Computed values

Task: estimate the r²SCAN result for an In atom (bonded to 7 O; 3.72 Å from the defect) at an O vacancy holding one H (charge -1; as H on metal; the missing O was bonded to 1 In and 2 Ga; nearest metals Ga at 1.9 Å, Ga at 2.0 Å, In at 2.3 Å, In at 3.0 Å and Zn at 3.5 Å) in amorphous In-Ga-Zn oxide (In:Ga:Zn = 2:1:1) (remark: not checked against measurements; a learned potential made the glass; it may ionize in a larger cell; metals trap two of the electrons, and in HSE06 such forms are almost never as stable as charge +1; without the cell's charged background, about 0.2 eV higher per unit of positive charge; with the core hole its sign may differ).
Answer: initial-state In 1s core-level shift (CLS) from the mean In binding energy in the defect-free film 0.12 eV and defect-induced initial-state shift in the In 1s binding energy of the same atom -0.02 eV

Task: estimate the r²SCAN result for N on O's site next to Zr on Hf's site in monoclinic HfO2 [P21/c] (charge -1, on the O site with 4 Hf at 2.14 to 2.25 Å).
Answer: net Bader charge of one oxygen atom located 3.3 Å from the centre of the defect -1.35 e, partial charge q from Bader analysis of one O atom 3.5 Å away from the defect center, the lower in signed value of 2 types there -1.35 e, Bader charge on a single O atom at 3.5 Å from the defect centre, the higher of 2 distinct values there -1.29 e, mean Bader charge on 2 O atoms at 3.9 Å from the defect centre -1.29 e, net Bader charge of one hafnium atom located 4.1 Å from the centre of the defect 2.64 e and net Bader charge of one oxygen atom located 4.1 Å from the centre of the defect -1.30 e

Task: estimate the r²SCAN result for the recoil ejection of Mo from the surface of initially bare Mo(110), then modified (added F: 3.6 per nm²) (kick along the outward normal to the Mo atom, which has 10 Mo-Mo and 1 Mo-F bonds to the surface and lies 1.43 Å below the highest atom, 0.84 nm² cell at 0 K).
Answer: mean Mo-Mo bond length between it and the surface before the kick 2.88 Å, Mo–F distance (bond to the surface, before recoil) 2.30 Å, Bader charge on the kicked Mo atom before the kick 0.15 e, average Bader charge on the bonded F neighbours prior to recoil -0.73 e and average Bader charge on the bonded Mo neighbours prior to recoil 0.08 e

Task: estimate the HSE06 ΔSCF result for an N atom (bonded to 2 Si at 1.72 Å and 1 Ga at 1.90 Å; 2.8 Å from the defect's centre; 1.2 Å into the amorphous Si3N4 from the interface at the metal face (0001) of Al0.25Ga0.75N) at an N dangling bond (backed by two Si and one Ga) (charge 0; spin moment 1 μB; 1.3 Å into the amorphous Si3N4 from the interface at the metal face (0001) of Al0.25Ga0.75N) in a stack of Si₃N₄/Al₀.₂₅Ga₀.₇₅N (polar faces) (remark: atoms' shifts narrowly missed their lab check; one small model of the interface; the mean of any spin-split line; the carrier is trapped on other atoms nearby).
Answer: N 1s chemical shift relative to the same atom in the absence of the defect -0.03 eV

Q: What does r²SCAN give for an O atom (bonded to 1 In, 1 Ga and 1 Zn; 3.01 Å from the defect) at interstitial H (charge -1; as H on metal; nearest metals Ga at 1.5 Å, Ga at 2.6 Å, Ga at 2.8 Å, Ga at 3.4 Å and Zn at 3.4 Å) in amorphous In-Ga-Zn oxide (In:Ga:Zn = 1:2:1) (remark: such values missed their lab check; a learned potential made the glass; usually not the lowest form at this charge; includes a lasting rearrangement of the glass; the sign means little, as η is near 1)?
A: The oxygen-17 quadrupolar coupling C_Q is 3.43 MHz and the electric field gradient asymmetry parameter is 0.98.

Task: estimate the r²SCAN result for N on O's site next to Si on La's site in hexagonal La2O3 [P-3m1] (charge 0, at a 4-fold site of O, C1 but nearly Cs symmetry).
Answer: mean separation of the defect's silicon atom from 3 neighbouring oxygen atoms 1.686 Å, d(N–Si) at the defect 1.708 Å and net μ_spin 0 Bohr magnetons

Task: estimate the r2SCAN+rVV10 result for the band of the Si-N stretch of NH2 bonded to Hf and Si (4 modes per cell) at the reacting site after the step N-HfCl3* + N2H4 → N-HfCl2(NHNH2)* + HCl (earlier: HfCl4 binds at N-H and loses Cl as HCl) on NH₂/NH-terminated β-Si₃N₄(0001) (6.0 NH₂ nm⁻², 6.0 NH nm⁻²) (1.5 nm² supercell) (remark: such values missed their lab check in r2SCAN+rVV10; the product may have lower forms).
Answer: intensity-weighted ⟨ν̃_harm⟩ 803 cm⁻¹ and harmonic wavenumber ν̃ of the deuterated analogue (D instead of H) 788 cm⁻¹

Task: estimate the PBEsol ΔSCF on r2SCAN+rVV10 geometries result for a surface Zn atom (bonded to 4 O; 1.3 Å below the adsorbate-free surface's top heavy atom) beside intact adsorbed H2S on hydroxylated w-ZnO(0001) with a bridging OH coverage of 5.6 nm⁻² (areal coverage of 0.92 per square nanometer) (remark: its lab check passed, but had no case like this; the slab has an unscreened polarization field; the slab's own field lowers the top's lines by roughly 0.2 eV against the substrate's; its calibration, in a metal, may not carry over; at best metastable, as a reacted form is lower; a bond of the surface opens).
Answer: BE(Zn 2p3/2) relative to E_vac of the surface prior to adsorption (single-line experimental calibration) 1024.65 eV

Q: What does r²SCAN give for an O atom (bonded to 1 In and 2 Zn; 3.14 Å from the defect) at an O vacancy (charge 0; the missing O was bonded to 1 In and 2 Zn; nearest metals Zn at 1.6 Å, Zn at 1.6 Å, In at 1.9 Å, Zn at 3.3 Å and Zn at 3.4 Å) in amorphous In-Zn oxide (In:Zn = 1:2) (remark: not checked against measurements; a learned potential made the glass; with the core hole its sign may differ)?
A: The initial-state O 1s core-level shift (CLS) from the mean O binding energy in the defect-free film is -0.27 eV and the defect-induced initial-state shift in the O 1s binding energy of the same atom is -0.04 eV.

Task: estimate the PBEsol on r2SCAN geometries result for the recoil ejection of W from the surface of (110) surface of tungsten, initially bare, with 7.1 oxygen atoms added per square nanometer (W launched straight out along the surface normal, 10×W-W + 2×W-O bonds, 1.15 Å under the highest atom, A = 0.85 nm², T = 0 K) (remark: the same calculation in r2SCAN missed its lab check on differences between elements' cohesive energies; may be of another electronic state than r2SCAN's; the free atom's calculated spin isn't the real one's).
Answer: unrelaxed removal energy of neutral W (all atoms fixed) 12.61 eV

Q: What does r²SCAN give for O trapped at a vacancy of Si in NiSi2 [Fm-3m] (O next to 1 Si and 2 Ni)?
A: The QTAIM atomic charge q(O) is -1.39 e and the V_Bader(O) is 11.9 Å^3.

Q: What does PBEsol on r2SCAN+rVV10 geometries give for the 180° domain wall on the (11-20) plane in wurtzite Al₀.₆₆₇Lu₀.₃₃₃N (a-plane (armchair) inversion domain boundary, one random occupation of 240 lattice sites) (remark: not checked against measurements)?
A: The EDW is 219 mJ/m² and the mean Eb for domain wall motion by one step, wall kept flat is 152 mJ/m².

Q: What does r2SCAN+rVV10 give for the reaction Hf-O + H2S → Hf-SH + H-O of one molecule with one Hf-O bond in amorphous phase of HfSiO₄ (one representative bond of length 2.07 Å between the attacked Hf (bound to 6 O) and the departing O (bound to 1 Si and 2 Hf, at 100° and 141° to the bond)) (remark: a learned potential made the glass; other bonds change too; the attacked bond doesn't fully break)?
A: The zero-point vibrational energy correction to the reaction energy (isolated molecule and bare glass as reactants) is 0.20 eV.

Task: estimate the r²SCAN result for an extra Ta atom in amorphous Si3N4 (charge +3, mean over cells' lowest sites) (remark: this method missed its lab check; a learned potential made the glass; the guest binds to a flaw of the glass in some cells).
Answer: d_min(Ta–X), X = any neighbouring atom 1.95 Å

Task: estimate the rev-vdW-DF2//r2SCAN+rVV10 result for the reaction Ni(tfac)* → Ni(tfac)(g) (tfac = trifluoroacetylacetonate) at the added Ni atom (originally bonded to 3 Ni) on Ni(111) with an adatom (1.30 nm² cell) (remark: not checked against measurements).
Answer: E_des of the etch product 2.70 eV

Task: estimate the ωB97M-V/SMD//B3LYP-D4 result for the second TS in the Si-N bond-breaking reaction of the SiCN model cluster SiF₃-N(CH₃)₂ with HF₂⁻(aq) (3 further explicit waters, etchant at 1 mol/L, associative path; at this point: 2 H transfers).
Answer: Si(central)–N(leaving) Wiberg index 0.62, partial charge on the central Si from IAO population analysis 2.01 e and charge of the departing N atom in the intrinsic atomic orbital basis -0.63 e

Task: estimate the PBEsol on r2SCAN+rVV10 geometries result for a shorted Hf₀.₅Zr₀.₅O₂-based FeCAP (Pca21 phase, (111) orientation) with Ir(111) electrodes (6 cation planes thick, ordered alloy, fcc Ir strained to fit the film, abrupt single-domain model, polarization counted from cubic fluorite, with 1/2 N added for each outermost cation at its top interface, polarized away from the top interface) (remark: not checked against measurements).
Answer: normal component of the electric field within the film (negative if directed against the polarisation) -3.1 MV/cm

Q: What does r²SCAN give for an Ga atom occupying an Zr site in amorphous Cu₅₀Zr₅₀ (sample mean, one value per site) (remark: a learned potential made the glass)?
A: The electrons lost by Ga according to Bader charge analysis is -0.44 e, the atomic volume of Ga from Bader analysis is 18.8 Å^3, the magnetic moment per Ga atom is 0 Bohr magnetons and the d_min(Ga–X), X = any neighbouring atom is 2.61 Å.

Q: What does rev-vdW-DF2 + harmonic transition-state theory give for O out-diffusion at the Si/Ti-terminated Ti₅Si₃(0001) surface (oxygen at 2.1 atoms per nm², moving from its lowest energy minimum at depths of 2.15 to 4.3 Å to its lowest at depths up to 2.15 Å) (remark: not checked against measurements)?
A: The log₁₀(k/s⁻¹) at 200 °C is -15.8, the log₁₀(k/s⁻¹) at 300 °C is -10.8 and the log₁₀(k/s⁻¹) at 400 °C is -7.3.

Q: What does HSE06-D3(BJ)//r2SCAN+rVV10 give for the reaction CH2* → CH* + H* (decomposition of an adsorbed fragment; the group's H moves to a surface Ge atom that is three or more bonds from its site) bridging neighbouring atoms of two dimers in one row (Ge and Ge) on otherwise clean Si(001)-2×1, with its top layer of Ge (2.36 nm² cell) (remark: its k-points omit Γ, so the gap may be too wide; the surface rearranged as it relaxed)?
A: The calculated thin-slab band gap including surface states before the reaction is 1.12 eV, the energy of the slab's highest occupied state with respect to vacuum prior to reaction is -5.28 eV, the pre-reaction slab LUMO (vs. vacuum) is -4.16 eV and the calculated energy gap of the thin slab including surface states at the reaction's saddle point is 0.85 eV.

Task: estimate the r2SCAN+rVV10 result for the etch step (*C)2(*CF)CF + HF(g) → (*C)(*CF)CF2 + *CH (HF breaking the C-C back bond) on diamond(100)-(2×1), with one F on each dimer atom (1.01 nm² cell).
Answer: C-F distance at the transition state (a bond that the reaction forms) 1.85 Å, C-H distance at the transition state (a bond that the reaction forms) 1.28 Å, scissile F–H bond length in the transition structure 1.15 Å, scissile C–C bond length in the transition-state geometry 2.23 Å and lower-bound value of the transition structure's imaginary frequency 1258 cm⁻¹

Task: estimate the HSE06 on r2SCAN geometries result for an O atom (bonded to 4 Zn at 1.86 to 2.04 Å) in amorphous In-Zn oxide (In:Zn = 1:3) (defect-free, quenched sample 7) (remark: such values missed their lab check; a learned potential made the glass).
Answer: oxygen-17 quadrupolar coupling C_Q 1.70 MHz

Task: estimate the r2SCAN on HSE06 geometries result for Mn_Al in sapphire (Al₂O₃) (charge -1, spin 5/2, about C3 symmetry, nucleus: Al with 6 O at 1.83 to 2.02 Å, 2.82 Å from the atom with the most spin, mean of 3 alike).
Answer: ²⁷Al quadrupolar coupling constant 1.89 MHz and net spin within the atom's Voronoi cell 0.001 electrons

Task: estimate the rev-vdW-DF2//r2SCAN+rVV10 result for the reaction CrCl2* + F* + HCl(g) → CrCl3* + HF(g) at a top Cr atom (originally bonded to 5 F) on CrF₃(01-12) at its fivefold site (surface unit cell of 1.27 nm²) (remark: not checked against measurements; a state may be metastable; its electronic state is in doubt).
Answer: reaction energy of the ligand's uptake 0.53 eV